Calculated properties

We ran r2SCAN meta-GGA on spodiosite-type Ca2(AsO4)Cl and found that its calculated band-gap energy is 4.86 eV.

When Ca2Pd2Pt4P (I4/mmm) is calculated with r2SCAN meta-GGA, the calculated band-gap energy is 0.00 eV.

When apatite-type Ba5Mn3O12F is calculated with r2SCAN+U, the calculated band-gap energy is 2.21 eV.

When FeVSe4 (P21/m) is calculated with HSE06 hybrid DFT, the calculated band-gap energy is 0.00 eV.

When Ba2Pd2Ge (Fdd2) is calculated with HSE06 hybrid DFT, the calculated band-gap energy is 0.00 eV.

We ran HSE06 hybrid DFT on PdCr2Te6 (P-31m) and found that its calculated band-gap energy is 0.00 eV.

When CsCuFe2Cl8 (C2/m) is calculated with HSE06 hybrid DFT, the calculated band-gap energy is 1.65 eV.

We ran HSE06 hybrid DFT on RbK2AgF6 (P21/c) and found that its calculated band-gap energy is 2.91 eV.

We ran HSE06 hybrid DFT on Cs2RbPbBr5 (Immm) and found that its calculated band-gap energy is 3.37 eV.

When RbCl4F (C2/c) is calculated with r2SCAN+rVV10, the calculated band-gap energy is 2.49 eV.

We ran HSE06 hybrid DFT on NaZnSiO3(OH) (P212121) and found that its calculated band-gap energy is 5.38 eV.

We ran r2SCAN+U on lanthanum hexaferrite (LaFe12O19) (Cmcm) and found that its calculated band-gap energy is 0.00 eV.